Ta2MoPd (P4/mmm) by HSE06 hybrid DFT => density of states within about 0.4 eV of the Fermi level 0.646 states/eV per atom
La3GaC (C2/m) by SevenNet-0 (machine-learned potential) (remark: doubtful: it relaxed to a cell whose proportions differ from the given one's by over 8%) => shear modulus (Hill average) 12.58 GPa, Young's modulus (Hill average) 34.65 GPa, Poisson's ratio (Hill average) 0.377, longitudinal speed of sound in a polycrystal 3.260 km/s, transverse speed of sound in a polycrystal 1.449 km/s, elastic Debye temperature 161.0 K
CsRbPdSe2 (Imm2), (100) facet, 7.6 Å film by HSE06 hybrid DFT => theoretical band gap 0.95 eV
TiNbC (R3m) by mBEEF => density of states within about 0.4 eV of the Fermi level 0.679 states/eV per atom
Sc5Al3 (C2/m), Ge substitutional on Al (next to 12 Sc), 1 in 12 by HISS => density of states within about 0.4 eV of the Fermi level 0.599 states/eV per atom
Y8CN3 (R-3m), Ta substitutional on Y (next to 3 N), 1 in 32 by r²SCAN+SOC => substitution energy 1.75 eV
Hf4Co7Ge6 (Im-3m), Ni substitutional on Co (6-fold site), 1 in 14 by mBEEF => density of states within about 0.4 eV of the Fermi level 0.527 states/eV per atom
C3NH5Br (P-1), 2D sheet, 1 layer by HLE17 => hole mass (harmonic mean over directions) 4.305 m_e
V4Rh (C2/m), (010) facet, 8.3 Å film by GGA-PBEsol => surface energy 2.89 J/m²
Sc2Fe3Cu (P63/mmc), (10-10) facet, 12.5 Å film by r2SCAN meta-GGA => mean distance to the nearest neighbour 2.561 Å, distance between the film's outermost nuclei 11.42 Å, shortest distance between two atoms 2.343 Å
NiAs-type ScTe (P63/mmc) by SCAN+rVV10 => density of states within about 0.4 eV of the Fermi level 0.730 states/eV per atom
ZnCo3Te4O12 (P-1) by r2SCAN meta-GGA (remark: not the ground state) => longitudinal speed of sound in a polycrystal 5.051 km/s, transverse speed of sound in a polycrystal 2.819 km/s, elastic Debye temperature 407.4 K
AgSO4 (silver(II) sulfate) (P-1), neutral O-site vacancy (site 2 of 4), 36-atom cell, from the pure elements by HSE06 hybrid DFT (remark: doubtful: it includes the strain energy of another functional's geometry) => formation energy 1.29 eV
HfZrSSe3, 2D sheet by r2SCAN meta-GGA => electron affinity 5.08 eV
BaPt2CuGa4 (R-3m), (10-10) surface, 4.9 Å film by r²SCAN+SOC (remark: doubtful) => density of states within about 0.2 eV of the Fermi level 0.373 states/eV per atom
Pb3CdSSe3, sheet by HISS (remark: doubtful) => electron affinity 3.20 eV
Rb2PdH4 (I4/mmm) by AM05 => theoretical band gap 2.68 eV
GaSF (P3m1), 2D sheet, 4 layers by TASK (remark: doubtful) => work function 2.27 eV
OsRuP4 (P2/m), (110) surface, 10.1 Å film by HSE06 hybrid DFT (remark: doubtful) => work function 4.92 eV
Fr3Cu3As2 (R-3m), S substitutional on As, 1 in 8 by GGA-PBEsol (remark: doubtful) => substitution energy -0.58 eV
La3Pd2CuIn3 (P-62m) by GGA-PBEsol => density of states within about 0.2 eV of the Fermi level 0.680 states/eV per atom, shear modulus (Hill average) 28.89 GPa, Young's modulus (Hill average) 77.35 GPa, elastic constant C11 110.1 GPa, elastic constant C12 46.69 GPa, elastic constant C13 77.65 GPa
In5P4As (R-3m) by r²SCAN+SOC => theoretical band gap 0.00 eV
RbCl3 (P-1), (100) surface, 16.5 Å film by PET-OMat-S (machine-learned potential) => surface energy 0.05 J/m²
SrPt2B (P3212), C substitutional on B, 1 in 9 by HSE06 hybrid DFT => density of states within about 0.4 eV of the Fermi level 0.292 states/eV per atom